Calculated properties

With HSEsol, we obtain for the neutral Ag(Al) defect in tetragonal AlAg6Mg [P4/mmm] (simulation box of 32 atoms) a density of electronic states g(E) within roughly 0.4 eV on either side of the Fermi level of 0.245 states/eV per atom.

Calculations on the I(Se) defect (site 3 of 4) in trigonal ReMo3S4Se4 [P3m1] (1-in-12 replacement) with r²SCAN yield a density of electronic states g(E) within roughly 0.4 eV on either side of the Fermi level of 0.449 states/eV per atom.

With GGA-PBEsol, we obtain for the P(S) defect (next to 5 Cd and 1 Sn) in tetragonal SnCd3S4 [P4/mmm] (1-in-16 replacement) (remark: doubtful) a density of electronic states g(E) within roughly 0.4 eV on either side of the Fermi level of 0.163 states/eV per atom.

With r2SCAN+SOC, we obtain for the Ga(Al) defect in cubic AlWNb6 [Pm-3] (1-in-4 replacement) a density of electronic states g(E) within roughly 0.4 eV on either side of the Fermi level of 0.796 states/eV per atom.

With MS-PBEl, we obtain for a neutral Au vacancy (site 2 of 2) in PdAu6Sn [P-6m2] (24-atom cell) a density of electronic states g(E) within roughly 0.4 eV on either side of the Fermi level of 0.353 states/eV per atom.

With HSE, we obtain for the Ga(Au) defect (8-fold site) in tetragonal Au4LaBa3 [P4/mmm] (1-in-16 replacement) a density of electronic states g(E) within roughly 0.4 eV on either side of the Fermi level of 0.639 states/eV per atom.

With GGA-PBEsol, we obtain for the Pb(Sb) defect in half-Heusler RuZrSb (x_Pb = 25%) a density of electronic states g(E) within roughly 0.4 eV on either side of the Fermi level of 1.137 states/eV per atom.

With GGA-PBEsol, we obtain for the W(Nb) defect (14-fold site) in tetragonal Nb8N [P42/mnm] (1-in-32 replacement) a density of electronic states g(E) within roughly 0.4 eV on either side of the Fermi level of 0.835 states/eV per atom.

With r²SCAN, we obtain for the Zr(Pb) defect in orthorhombic lead(IV) oxide [Pnma] (1-in-8 replacement) (remark: doubtful: the average over energy may be far from the value at the Fermi level itself, and can even change the other way) a density of electronic states g(E) within roughly 0.4 eV on either side of the Fermi level of 0.241 states/eV per atom.

With optB88-vdW, we obtain for vanadium on the Ti site in cubic Ir6Ti2B [Fm-3m] (1-in-8 replacement) a density of electronic states g(E) within roughly 0.4 eV on either side of the Fermi level of 0.506 states/eV per atom.

Calculations on the neutral v(P) defect in hexagonal Cu2Ca2PAs [P-6m2] (simulation box of 24 atoms) with r2SCAN+D3(BJ) (remark: doubtful) yield a density of electronic states g(E) within roughly 0.4 eV on either side of the Fermi level of 0.242 states/eV per atom.

Calculations on the Br(S) defect in 1T-niobium disulphide (1-in-18 replacement) with HSE06+D3(BJ) yield a density of electronic states g(E) within roughly 0.4 eV on either side of the Fermi level of 0.283 states/eV per atom.

With HSEsol, we obtain for Ga substituting for Zn in Ni4Cu3Zn [I4/mmm] (1 in 4) a density of electronic states g(E) within roughly 0.4 eV on either side of the Fermi level of 0.323 states/eV per atom.

With GGA-PBEsol, we obtain for the Au(Rh) defect (site 4 of 5) in tetragonal Rh14FeV [P4/mmm] (1-in-28 replacement) a density of electronic states g(E) within roughly 0.4 eV on either side of the Fermi level of 1.213 states/eV per atom, a spin polarization near EF of 2.29 %, a total magnetization of the cell of 6.419 μ_B and a largest atomic spin magnetic moment of 2.913 μ_B.

With HSE, we obtain for the neutral v(N) defect in triclinic Zr4ScN [P-1] (simulation box of 36 atoms) a density of electronic states g(E) within roughly 0.4 eV on either side of the Fermi level of 0.666 states/eV per atom.

Calculations on the Sb(S) defect (next to 3 Sn) in monoclinic Sn3ZrS4Se4 [C2/m] (1-in-8 replacement) with GGA-PBEsol yield a density of electronic states g(E) within roughly 0.4 eV on either side of the Fermi level of 0.244 states/eV per atom.